| formula | symmetry | system | method | remark | result |
|---|---|---|---|---|---|
| glassy InGaZnO4 | - | O atom (bonded to 2 In, 1 Ga and 1 Zn; 3.07 Å from the defect) at interstitial H (charge -1; as a hydroxyl; nearest metals Zn at 2.6 Å, Zn at 2.7 Å, In at 2.7 Å, In at 2.9 Å and Zn at 3.4 Å) | DFT (r2SCAN) | not checked against measurements; a learned potential made the glass; it may ionize in a larger cell; metals trap two of the electrons, and in HSE06 such forms are almost never as stable as charge +1; without the cell's charged background, about 0.2 eV higher per unit of positive charge; with the core hole its sign may differ | initial-state O 1s binding-energy shift (relative to its element's mean in the defect-free film) -0.02 eV; initial-state O 1s binding-energy shift (relative to the same atom without the defect) -0.28 eV |
| gaseous In(MeCp)Me2⁻ | - | doublet, rearranged, anion of: dimethyl(methylcyclopentadienyl)indium | ωB97X-D3(BJ) | - | Hirshfeld charge on the In atom 0.22 e; Hirshfeld spin population on the In atom 0.69 |
| SiC | F-43m | in tension along [100], other stresses relaxed | RPBE | - | true tensile stress (at 30% tensile strain) 84.7 GPa; true tensile stress (at 32.5% tensile strain) 86.1 GPa; true tensile stress (at 35% tensile strain) 85.7 GPa; true tensile stress (at 37.5% tensile strain) 84.1 GPa; true tensile stress (at 40% tensile strain) 81.2 GPa |
| dissociation of adsorbed CH3C(CH2)NH2 into adsorbed CH3C(CH2)NH and H on Cu(111) | - | - | harmonic transition-state theory on RPBE//rev-vdW-DF2 | - | log10 of the forward rate constant in s⁻¹ (200 °C) 0.5; log10 of the forward rate constant in s⁻¹ (300 °C) 2.7; log10 of the forward rate constant in s⁻¹ (400 °C) 4.2; log10 of the backward rate constant in s⁻¹ (300 °C, per site at unit coverages) 6.6; log10 of the reaction probability per collision from the gas (300 °C) -14.8 |
| gas-phase ion-pair formation e⁻ + B(OMe) → B⁺ + OCH3⁻ + e⁻ | - | - | ωB97M-V//ωB97X-D3(BJ) | not checked against measurements | thermochemical threshold energy at 0 K 13.09 eV |
| splitting of molecularly adsorbed O2 into 2 O adatoms on N/Ti-terminated TiN(100) | - | - | RPBE//rev-vdW-DF2 | not checked against measurements | reaction energy (each species adsorbed separately) -3.46 eV |
| BH3 adsorbed on Si(111), with one H on each top Si atom | - | coverage 0.87 per nm², intact | rev-vdW-DF2//r2SCAN+rVV10 | not checked against measurements | adsorption energy (against half a free B2H6 molecule) 0.23 eV |
| baddeleyite-type hafnium(IV) oxide | - | fluorine at an interstitial site adjacent to hydrogen at an interstitial site (F_{i}–H_{i}), charge +1, spin 1/2, about C1 symmetry, nucleus: Hf with 7 O at 2.05 to 2.32 Å and 1 F at 2.22 Å, 2.21 Å from the atom with the most spin | hybrid DFT (HSE06) | the isotropic part lacks core polarization | isotropic ¹⁷⁷Hf hyperfine coupling a -8.69 MHz; axial ¹⁷⁷Hf hyperfine coupling b (A∥ = a + 2b) 0.95 MHz |
| SiHF adsorbed on silicon-terminated C54-TiSi2(111) after deposition of 17.6 at./nm² of silicon | - | simulation cell of 1.36 nm² in the surface plane | rev-vdW-DF2 | the surface itself rearranges; the layer rearranges into a lower form than its reference; the layer has a lower arrangement that the search missed; the search may have missed a lower arrangement of the layer | shortest bond from adsorbate Si to surface Si 2.36 Å; F-Si bond length within the adsorbate 1.62 Å; Si-H bond length within the adsorbate 1.50 Å |
| dissociation of adsorbed CH2CHCHO into adsorbed CH2CHCO and H on Ru(0001) | - | - | RPBE//rev-vdW-DF2 | - | activation barrier from the adsorbed reactant 0.25 eV; energy of the transition state relative to the gas-phase reactant -0.80 eV |
| Pt_2/MgO(100) (clean surface) | - | most stable 3D or vertical isomer | r2SCAN+rVV10 | - | shortest Pt-Pt distance within the cluster 2.31 Å; shortest distance to a surface O atom 2.00 Å; net Bader charge on the cluster -0.36 e; net Hirshfeld spin moment on the cluster 1.8 μB; adhesion energy against the free cluster frozen in this shape (positive if bound) 2.58 eV |
| β-Si3N4(0001) with 6.0 NH2 and 6.0 NH per nm² | - | reaction N-H* + Sn(NMe2)4 → N-Sn(NMe2)3* + HNMe2 (first ligand exchange), 1.50 nm² cell | transition-state theory on HSE06-D3(BJ)//r2SCAN+rVV10 | r2SCAN+rVV10 missed its lab check on barriers; a higher saddle may lie on the way | log10 of the rate constant of crossing the barrier in s⁻¹ (from the adsorbed state, 100 °C) -0.6; log10 of the rate constant of crossing the barrier in s⁻¹ (from the adsorbed state, 200 °C) 2.3; log10 of the rate constant of crossing the barrier in s⁻¹ (from the adsorbed state, 300 °C) 4.1; log10 of the rate constant of crossing the barrier in s⁻¹ (from the adsorbed state, 400 °C) 5.4 |
| OH adsorbed on fluorinated bixbyite Y2O3(111), with 3.1 bridging F per nm² | - | coverage 0.52 per nm², intact | r2SCAN+rVV10 | the gap nearly closes, so it's sensitive to the cell and method; a bond of the surface opens | deformation energy of the surface 1.94 eV; deformation energy of the adsorbate 0.01 eV; interaction energy of the deformed adsorbate and surface -3.92 eV; nonlocal dispersion term of the adsorption energy -0.10 eV; zero-point energy change on adsorption 0.12 eV; highest harmonic wavenumber of the adsorbate 3855 cm-1 |
| shorted thin-film capacitor of wurtzite-structured GaN(0001) with Ti-terminated TiN(111) as top and bottom electrodes | - | single-domain film of 8 cation layers, sharp interfaces, rocksalt TiN electrodes strained to the film lattice | r2SCAN+rVV10 | not checked against measurements; the electrode is strained by up to 6.6% | out-of-plane strain in the film's middle (relative to the bulk at the same in-plane lattice) -0.1 % |
| Y occupying one Hf lattice site in an orthorhombic-phase Hf0.5Zr0.5O2 stack with TiN(111) top and bottom electrodes and excess O at an areal density of 5.6 nm⁻² | - | 2.9 Å from the outer electrode plane, interface 1, nearest neighbours 7 O, 6.3×10¹³ per cm² | DFT (r2SCAN) | one site in one model | number of Bader electrons that the electrode gains from the defect -0.37; length of the Y atom's shortest bond, to O 2.16 Å; Bader charge of the Y atom 2.16 e |
| Ti(CH3)2Cp2 adsorbed on Si-terminated TiSi(210) (axes b < c < a) | - | - | detailed balance with unit sticking on optB88-vdW//rev-vdW-DF2 | the same calculation in rev-vdW-DF2 missed its lab check on binding energies | log10 of the desorption rate constant in s⁻¹ (200 °C) 5.7; log10 of the desorption rate constant in s⁻¹ (300 °C) 7.8; log10 of the desorption rate constant in s⁻¹ (400 °C) 9.2 |
| amorphous In-Ga-Zn oxide (In:Ga:Zn = 2:1:2) | - | O atom (bonded to 1 In, 1 Ga and 1 Zn at 1.82 to 2.12 Å), defect-free, quenched sample 1 | DFT (r2SCAN) | such values missed their lab check; a learned potential made the glass | quadrupole coupling C_Q of ¹⁷O 4.61 MHz; field-gradient asymmetry η 0.86 |
| gas-phase addition reaction of MoO2F2 with N2H4 giving MoO(NH2NH)(OH)F2 | - | - | transition-state theory with Eckart tunneling on CCSD(T)//ωB97X-D3(BJ) | not checked against measurements; may be far slower at low pressure; its basis overbinds saddles with such heavy atoms, so the barrier is probably too low | log10 of the rate constant in cm³ molecule⁻¹ s⁻¹ (100 °C, high-pressure limit) -22.8; log10 of the rate constant in cm³ molecule⁻¹ s⁻¹ (200 °C, high-pressure limit) -21.3; log10 of the rate constant in cm³ molecule⁻¹ s⁻¹ (300 °C, high-pressure limit) -20.2; log10 of the rate constant in cm³ molecule⁻¹ s⁻¹ (400 °C, high-pressure limit) -19.3 |
| GaN (0001) face covered with adsorbed hydrogen | - | reaction Ga(CH3)3(g) + H* → Ga(CH3)2* + CH4(g) (exchange with a surface group; the molecule's C atom bonds to the surface group's H atom, and the rest of the molecule stays on the surface) at a surface Ga atom, θ(H) = 3/4, in-plane cell area 1.05 nm² | r2SCAN+rVV10 | not checked against measurements; other bonds change too | activation barrier (from the start of the path) 2.35 eV; transition-state energy (relative to the separated reactants) 0.96 eV |
| otherwise clean GaP(001)-2×4 with mixed dimers | - | reaction H2(g) + CH3* → H* + CH4(g) (exchange with a surface group; the molecule's H atom bonds to the surface group's C atom, and the rest of the molecule stays on the surface) at a surface Ga atom, a neighbouring P bears H, 2.36 nm² cell | r2SCAN+rVV10 | not checked against measurements | adsorption energy before reaction (negative if bound) -0.05 eV; reaction energy (from the separated reactants to the separated products) -0.40 eV; reaction energy (from the separated reactants to the adsorbed products, before desorption) -0.51 eV; desorption energy of the gaseous product 0.12 eV |
| a-Al2O3 with OH coverage of 7.2 nm⁻² | - | C atom (bonded to 2 H, C and N; one of 2 alike) of intact adsorbed trimethyl(pyrrolidino)silane, areal coverage of 0.90 per square nanometer | r2SCAN ΔSCF on r2SCAN+rVV10 geometries | its lab check passed, but had no case like this; one small patch, and a learned potential made the glass; the surface is metastable, as it has a lower form; a bond of the surface opens | core-level C 1s binding energy (from the vacuum level of the adsorbate-free surface, calibrated to one measured line) 291.11 eV |
| the reaction HCOOH* → HCO* + OH* on Ir(111) precovered with 11.6 F per nm² | - | 1.03 nm² cell | RPBE//rev-vdW-DF2 | any barrier to entering the layer is left out | energy of the transition state relative to the gas-phase reactant 0.23 eV |
| HCN adsorbed on the N-terminated (10-11) surface of ε-TaN | - | - | rev-vdW-DF2 | - | shortest bond from adsorbate C to surface Ta 2.17 Å; shortest bond from adsorbate N to surface Ta 2.11 Å; C-H bond length within the adsorbate 1.11 Å; C-N bond length within the adsorbate 1.40 Å |
| gaseous InMe(NiPr2) | - | name: (diisopropylamido)(methyl)indium | binary-encounter-Bethe (BEB) theory on Hartree-Fock orbitals with an ωB97M-V threshold | not checked against measurements | electron-impact ionization rate coefficient (Maxwellian electrons, kT = 2 eV) 1.1e-15 m³/s; electron-impact ionization rate coefficient (Maxwellian electrons, kT = 3 eV) 6.4e-15 m³/s; electron-impact ionization rate coefficient (Maxwellian electrons, kT = 5 eV) 3.5e-14 m³/s; electron-impact ionization rate coefficient (Maxwellian electrons, kT = 10 eV) 1.7e-13 m³/s |
| the reaction Mo(C6H6)2* → Mo(C6H6)* + C6H6* on Mo(321) | - | - | r2SCAN+rVV10//rev-vdW-DF2 | the same calculation in rev-vdW-DF2 missed its lab check; DFT didn't follow the whole path | activation barrier from the adsorbed reactant 0.20 eV; energy of the transition state relative to the gas-phase reactant -5.20 eV |
| Al(CH3)(ads) on Rh(211) | - | simulation cell of 1.07 nm² in the surface plane | rev-vdW-DF2 | - | work function (10.3 per nm²) 4.39 eV; mean Bader charge per adsorbate (10.3 per nm²) 1.23 e; work function (11.2 per nm²) 4.38 eV; mean Bader charge per adsorbate (11.2 per nm²) 1.24 e |
| ordered Si0.5Ge0.5 | F-43m | lattice Ge atom given an initial recoil energy, coordination 4 Si, 144-atom box, 0 K, recoil angle ≈3° to [100] and 52° to a PKA-to-neighbor bond vector, impact parameter b = 1.8 Å for Si 4.2 Å ahead | r2SCAN molecular dynamics | - | greatest kinetic energy of any other atom (after a recoil of 17.2 eV) 2.1 eV |
| anatase polymorph of TiO2 doped substitutionally with 2 La (for Ti) and interstitially with 2 Li per 8 formula units | - | space group P-1, lowest-energy configuration sampled, fully relaxed at zero pressure, a ≤ b in the parent anatase frame, single domain, strain held fixed, 0 K | DFT-LDA | the same calculation in r2SCAN+rVV10 missed its lab check; the anatase cell is partly reconstructed | permittivity between fields of ±1 MV/cm (along a) 53.2; polarization induced by 1 MV/cm (along a) 4.62 μC/cm²; energy density stored at 1 MV/cm (along a) 2.31 J/cm³ |
| the gas-phase silylation NbF5 + SiHCl3 → Nb(SiCl3)F4 + HF | - | - | transition-state theory with Eckart tunneling on ωB97M-V//ωB97X-D3(BJ) | not checked against measurements | log10 of the rate constant in cm³ molecule⁻¹ s⁻¹ (100 °C, high-pressure limit) -39.3; log10 of the rate constant in cm³ molecule⁻¹ s⁻¹ (200 °C, high-pressure limit) -34.2; log10 of the rate constant in cm³ molecule⁻¹ s⁻¹ (300 °C, high-pressure limit) -30.7; log10 of the rate constant in cm³ molecule⁻¹ s⁻¹ (400 °C, high-pressure limit) -28.3 |
| Hf0.5Zr0.5O2 with the monoclinic P21/c structure and dual cation substitution by Al (3.12%) and Ta (3.12%) | - | zero external stress, random alloy modelled by one Hf15Zr15AlTaO64 SQS | DFT (PBEsol) | not checked against measurements | energy relative to the polar Pca21 phase -57.9 meV per formula unit |
| the reaction Ti(N(CH3)2)Cl2* → Ti(N(CH3)2)Cl* + Cl* on Al-terminated γ-TiAl(110) | - | - | optB88-vdW//rev-vdW-DF2 | the same calculation in rev-vdW-DF2 missed its lab check | activation barrier from the adsorbed reactant 0.49 eV |
| amorphous In-Ga-Zn-O (In:Ga:Zn = 5:1:6) | - | Zn atom (bonded to 4 O at 1.93 to 2.09 Å), quenched, defect-free, sample ID 1 | HSE06 on r2SCAN geometries | such values missed their lab check; a learned potential made the glass | quadrupole coupling C_Q of ⁶⁷Zn 11.0 MHz |